compound, space group, system, functional, remark, result
Hf₄Se₅Te₅W, "P3m1, trigonal", -, r²SCAN-L, "doubtful: the average over energy may be far from the value at the Fermi level itself, and can even change the other way", density of states within about 0.4 eV of the Fermi level 0.306 states/eV per atom
AgCaMgSr, "Pm, monoclinic", -, GGA-PBEsol, -, density of states within about 0.4 eV of the Fermi level 0.756 states/eV per atom
Nb5WC3N3, P3m1, -, r²SCAN, -, density of states within about 0.4 eV of the Fermi level 0.362 states/eV per atom
CoFe₃Ni₈, "Cmmm, orthorhombic", +1.5% equibiaxial strain in (001), mBEEF, -, density of states within about 0.4 eV of the Fermi level 0.536 states/eV per atom; spin polarisation near the Fermi level -47.43 %; largest spin moment on one atom 3.116 μB
Al₂N₂Ti₃V, "P6̄m2, hexagonal", -, WC, -, density of states within about 0.4 eV of the Fermi level 0.502 states/eV per atom
InPtSi, "Pnma, orthorhombic", -, LDA, -, density of states within about 0.4 eV of the Fermi level 0.311 states/eV per atom
CuInPd, "P6̄m2, hexagonal", -, r²SCAN, -, density of states within about 0.4 eV of the Fermi level 0.321 states/eV per atom
Ge₃Sn₄, "R3c, rhombohedral", -, AM05, -, density of states within about 0.4 eV of the Fermi level 0.426 states/eV per atom
AlFeMn₁₄, "Amm2, orthorhombic", -, GGA-PBEsol, doubtful, density of states within about 0.4 eV of the Fermi level 1.359 states/eV per atom; spin polarisation near the Fermi level 0.89 %; largest spin moment on one atom 0.776 μB
N₆ScTi₅, "C2/m, monoclinic", under 8 GPa, mTASK, -, density of states within about 0.4 eV of the Fermi level 0.328 states/eV per atom
As₃In₈Sb₅, "C222, orthorhombic", -, optB88-vdW, -, density of states within about 0.4 eV of the Fermi level 0.425 states/eV per atom
Cu6Hf2TaAs6, P-31m, -3% biaxial strain in the (11-20) plane, GGA-PBEsol, -, "density of states within about 0.4 eV of the Fermi level 0.375 states/eV per atom; energy relative to the unstrained cell 16.82 meV/atom; mean in-plane stress, positive in tension -5.596 GPa"
S₄Se₆V₅, "P3m1, trigonal", fixed Sn₅S₄Se₆ cell, r²SCAN+D3(BJ), -, density of states within about 0.4 eV of the Fermi level 0.828 states/eV per atom; spin polarisation near the Fermi level 78.65 %; largest spin moment on one atom 1.578 μB
Ni2Al, Pnma, on the lattice of Pd2Al, r²SCAN, -, density of states within about 0.4 eV of the Fermi level 0.837 states/eV per atom
In₃Lu, "Pm3̄m, cubic", -, HSE, -, density of states within about 0.4 eV of the Fermi level 0.376 states/eV per atom
Ge₄Ir₅Ni₂, "P3m1, trigonal", -, r²SCAN, -, density of states within about 0.4 eV of the Fermi level 0.538 states/eV per atom
Zr4NiGa, P4/mcc, -, rev-vdW-DF2, -, density of states within about 0.4 eV of the Fermi level 1.265 states/eV per atom
PtSiGe, I-4, -, r²SCAN, -, density of states within about 0.4 eV of the Fermi level 0.290 states/eV per atom; energy relative to the P4/nmm order 18.75 meV/atom
Cd₂MgY₂Zn₂, "P1̄, triclinic", "P1̄-type order, 29% pairs of dissimilar atoms", GGA-PBEsol, -, density of states within about 0.4 eV of the Fermi level 0.617 states/eV per atom; energy relative to the C2/m order 18.57 meV/atom
CuPTe3, P42/mnm, -, HSE, -, density of states within about 0.4 eV of the Fermi level 0.347 states/eV per atom
Hf₉Pd₁₁, "I4/m, tetragonal", fixed Hf₉Ni₁₁ cell, HSE, -, density of states within about 0.4 eV of the Fermi level 0.485 states/eV per atom
W2TiVO8, Cmmm, -, r²SCAN-L, not the ground state, density of states within about 0.4 eV of the Fermi level 0.329 states/eV per atom; spin polarisation near the Fermi level 35.31 %; largest spin moment on one atom 1.818 μB
Au₂CoGeS₄, "Pmn2₁, orthorhombic", -, GGA-PBEsol, not the ground state, density of states within about 0.4 eV of the Fermi level 0.588 states/eV per atom; spin polarisation near the Fermi level -23.20 %; largest spin moment on one atom 1.292 μB
CuAl2-type CuIn₂, "I4/mcm, tetragonal", -, WC, -, density of states within about 0.4 eV of the Fermi level 0.366 states/eV per atom